Calculated properties

Q: What does r2SCAN give for CO₂ [Cc]?
A: The shortest C–X distance (X any atom) is 1.383 angstrom.